DFT-PBEsol run on α-cristobalite SiO2(101) with 4.9 single silanols per nm², band of the antisymmetric Mo-Cl stretch of Cl bonded to Mo (the lower in wavenumber of 2 such; one mode per cell) at the reacting site before the step O-MoCl4* + NH3 → O-MoCl3(NH2)* + HCl (earlier: MoCl5 binds at O-H and loses Cl as HCl), 1.6 nm² cell (remark: such values missed their lab check in r2SCAN+rVV10; less sure, as it couples to atoms that were held) finished: harmonic wavenumber = 384 cm-1
PBEsol (partly with r2SCAN force constants) + T-matrix run on ZnInGaO4 (R3m, rhombohedral), point defect S_O, ordered model, (1 Ga + 3 Zn)-coordinated O site, neutral (remark: not checked against measurements; the real, disordered material conducts heat much less well) finished: resonant phonon-scattering frequency = 2.4 THz
DFT-r2SCAN run on amorphous mixed oxide of indium, gallium and zinc in the atomic proportions 4:2:3, In atom (bonded to 6 O; 3.95 Å from the defect) at interstitial H (charge +1; as a hydroxyl; nearest metals In at 2.6 Å, In at 2.6 Å, In at 2.7 Å, Ga at 2.8 Å and In at 3.0 Å) (remark: such values missed their lab check, which had only other elements; a learned potential made the glass) finished: quadrupole coupling C_Q of ¹¹⁵In = -168 MHz, field-gradient asymmetry η = 0.02
r2SCAN+rVV10 run on Cs adatom on free-standing graphene with a divacancy having 4 edge C atoms substituted by N, where it lands finished: Bader charge of Cs = 0.87 e, shortest Cs-N distance = 2.92 Å
r2SCAN+rVV10//rev-vdW-DF2 run on splitting of surface-bound MoBr into surface-bound Mo and Br on (112)-oriented, Si-terminated tetragonal MoSi2 predosed with oxygen to a surface density of 12.1 atoms/nm², 1.24 nm² cell (remark: the same calculation in rev-vdW-DF2 missed its lab check on clean surfaces' barriers; the surface itself rearranges; the layer rearranges into a higher form than its reference, and a lower one may exist; an adsorbed atom has sunk below the surface; the layer has a lower arrangement that the search missed; may include a further rebuilding of the surface) finished: reverse activation barrier from the separately adsorbed products = 0.35 eV
PBEsol on HSE06 geometries run on beta-Si3N4 (P63/m), Ti on Si's site, charge -2, spin 1, about Cs symmetry, nucleus: Si with 4 N at 1.63 to 1.76 Å, 3.0 Å from the atom with the most spin, mean of 2 alike finished: net spin on the atom (in its Voronoi cell) = 0.021 electrons
r2SCAN ΔSCF on r2SCAN+rVV10 geometries run on clean Ru(0001) surface, F atom (bonded to Ta, and to Ru of the surface; one of 3 alike) of intact adsorbed TaF5, coverage 0.99 per nm² (remark: not checked against measurements) finished: core-level F 1s binding-energy shift (relative to F bonded to Ta in gaseous TaF5, 1.88 Å from its heavy neighbour, after adding the adsorbate-free surface's work function) = -3.08 eV, initial-state part of the F 1s shift (relative to F bonded to Ta in gaseous TaF5, 1.88 Å from its heavy neighbour, after adding the adsorbate-free surface's work function) = -0.03 eV, final-state (screening) part of the F 1s shift (relative to F bonded to Ta in gaseous TaF5, 1.88 Å from its heavy neighbour, after adding the adsorbate-free surface's work function) = -3.05 eV
LC-ωPBE-D3(BJ)/SMD//B3LYP-D4 run on the aqueous cleavage of the Si-O bond of Si(CH=CH2)(OH)2-OSiH3 (a cluster model of a low-k film or a silane's monolayer) by HF with H3O⁺, 3 further explicit waters, etchant at 1 mol/L, its parts already together, an alternative to the lowest path found, associative path (remark: this method missed its lab check) finished: Gibbs energy barrier at 25 °C (largest rise from the reactants or any minimum reached first) = 70.5 kJ/mol
optB88-vdW on rev-vdW-DF2 geometries run on bare Cu(111) surface, ordered monolayer of the phosphonic acid C8H19O3P (R-PO(OH)2 → RPO3H* + ½ H2, R = octyl), 4.55 molecules per nm², 1 per cell (remark: this kind of calculation missed its lab check; such changes were mostly too negative; noisy by about 0.05 eV) finished: change in work function on coating = -1.08 eV
DFT-r2SCAN run on amorphous mixed oxide of indium, gallium and zinc in the atomic proportions 2:1:1, O atom (bonded to 3 In and 1 Ga; 3.05 Å from the defect) at an O vacancy holding one H (charge -1; as H on metal; the missing O was bonded to 1 In, 1 Ga and 2 Zn; nearest metals In at 1.8 Å, Zn at 2.0 Å, Zn at 2.3 Å, Ga at 2.7 Å and Ga at 3.5 Å) (remark: such values missed their lab check; a learned potential made the glass; it may ionize in a larger cell; metals trap two of the electrons, and in HSE06 such forms are almost never as stable as charge +1) finished: quadrupole coupling C_Q of ¹⁷O = -2.86 MHz, field-gradient asymmetry η = 0.60
r2SCAN+rVV10 run on a free-standing (110) film of 3 cation layers cut from monoclinic (P21/c) Hf0.5Zr0.5O2, Hf and Zr in alternate planes, bare (remark: not checked against measurements; it may have no barrier to the lower form; only metastable; the k-mesh can miss a band edge) finished: ionisation energy (face with the higher vacuum level) = 5.40 eV, ionisation energy (face with the lower vacuum level) = 5.35 eV, electron affinity (face with the higher vacuum level) = 1.87 eV, electron affinity (face with the lower vacuum level) = 1.83 eV, calculated band gap (counting any surface states) = 3.5 eV
ωB97M-V//r2SCAN+rVV10 run on non-crystalline AlOF, reaction Al* + 3 F* + TMEDA(g) → Al vacancy + AlF3(TMEDA)(g) (TMEDA = tetramethylethylenediamine) at a top Al atom (originally bonded to 4 F and 2 O), in a rebuilt form of the surface, 1.39 nm² cell (remark: not checked against measurements; one site of one small amorphous model) finished: overall reaction energy per atom removed = 3.16 eV
harmonic transition-state theory on RPBE//rev-vdW-DF2 run on the reaction CH3NH2* → CH3NH* + H* on Sc/Si-terminated ScSi(010) (axes c < a < b) (remark: the program warned about an electronic state) finished: log10 of the forward rate constant in s⁻¹ (200 °C) = 1.7, log10 of the forward rate constant in s⁻¹ (300 °C) = 3.5, log10 of the forward rate constant in s⁻¹ (400 °C) = 4.8
transition-state theory on ωB97M-V//r2SCAN+rVV10 run on amorphous TiO2 with 4.1 OH per nm², bis(acetylacetonato)dioxomolybdenum adsorbed, 1.46 nm² cell, gas at 10 Pa (remark: not checked against measurements; a lower, reacted state exists; one patch of a glass that a learned potential made) finished: log10 of the equilibrium fractional coverage by the intact molecule, ignoring reactions (250 °C) = -1.0
RPBE//rev-vdW-DF2 run on the reaction Rh(Me-amd)(CO)2* → Rh(CH3NC(CH2)NCH3)(CO)2* + H* on Si-terminated MnP-type RhSi(011) (axes b < a < c), Me-amd: N,N'-dimethylacetamidinate finished: activation barrier from the adsorbed reactant = 1.45 eV, energy of the transition state relative to the gas-phase reactant = -0.18 eV
r2SCAN+rVV10//rev-vdW-DF2 run on surface reaction MoO2(NH)Cl2(ads) → MoO2(NH)Cl(ads) + Cl(ads) on the Mo/N-terminated (001) plane of β-Mo2N (remark: this method puts whole depositions too far uphill; the program warned about an electronic state) finished: reaction energy (each species adsorbed separately) = -1.31 eV